Computed values

DFT-PBEsol gives orthorhombic CaAg (space group Cmcm, No. 63) (fixed YAg cell) (remark: without LO-TO splitting) a highest optical phonon frequency at Γ of 206 cm⁻¹. DFT-PBEsol predicts that KGeP (space group P3m1) (remark: without LO-TO splitting) has a highest optical phonon frequency at Γ of 350 cm⁻¹. HSE06+D3 predicts that monoclinic CaN₂Cl₂ (space group C2/m, No. 12) (+2.4% biaxial (001) strain at constant perpendicular cell length) (remark: without LO-TO splitting) has a highest optical phonon frequency at Γ of 2552 cm⁻¹. PET-OMat-S (machine-learned potential) gives trigonal Fe₂Ga₃ (space group P3̄m1, No. 164) (remark: without LO-TO splitting) a highest optical phonon frequency at Γ of 287 cm⁻¹. DFT-PBEsol predicts that trigonal InGa₅As₆ (space group P3m1, No. 156) (remark: without LO-TO splitting) has a highest optical phonon frequency at Γ of 270 cm⁻¹. DFT-PBEsol gives tetragonal KLiSe (space group P4/nmm, No. 129) (P = 4.5 GPa) (remark: without LO-TO splitting) a highest optical phonon frequency at Γ of 417 cm⁻¹. hybrid DFT (HSE06) gives tetragonal BiAlPAs (space group P4̄m2, No. 115) (fixed TlAlPAs cell) (remark: without LO-TO splitting) a highest optical phonon frequency at Γ of 445 cm⁻¹. hybrid DFT (HSE06) gives tetragonal Na₂LiTaS₄ (space group P4̄2m, No. 111) (uniaxially strained by +2% along [100]) (remark: without LO-TO splitting) a highest optical phonon frequency at Γ of 444 cm⁻¹. DFT (r2SCAN) gives RhIn2 (space group P4/mmm) (remark: without LO-TO splitting) a highest optical phonon frequency at Γ of 209 cm⁻¹. SevenNet-l3i5 (machine-learned potential) predicts that trigonal MgLaPd₂Ge₂ (space group P3̄m1, No. 164) (remark: without LO-TO splitting) has a highest optical phonon frequency at Γ of 223 cm⁻¹. DFT-PBEsol predicts that Ba2Sn3O8 (space group C2/m) (+1.5% biaxial strain in the (001) plane, other dimensions held) (remark: without LO-TO splitting) has a highest optical phonon frequency at Γ of 577 cm⁻¹. DFT-PBEsol predicts that orthorhombic SrZn₂O₃ (space group Immm, No. 71) (remark: without LO-TO splitting) has a highest optical phonon frequency at Γ of 580 cm⁻¹. DFT (r2SCAN) gives YAlO3 (space group Pnma) (-2.4% biaxial strain in the (001) plane) (remark: without LO-TO splitting) a highest optical phonon frequency at Γ of 783 cm⁻¹. DFT-PBEsol predicts that BaTiP2S8 (space group P-3) (+4.5% biaxial strain in the (0001) plane) (remark: without LO-TO splitting) has a highest optical phonon frequency at Γ of 595 cm⁻¹. DFT-PBEsol gives rhombohedral Na₃WO₃F₃ (space group R3, No. 146) (uniaxially strained by +1.2% along [0001]) (remark: without LO-TO splitting) a highest optical phonon frequency at Γ of 913 cm⁻¹. MACE-MPA-0+D3(BJ) (machine-learned potential) gives trigonal Sn₂TiS₂Se₄ (space group P3̄m1, No. 164) (+1.5% (0001) biaxial strain) (remark: without LO-TO splitting) a highest optical phonon frequency at Γ of 283 cm⁻¹.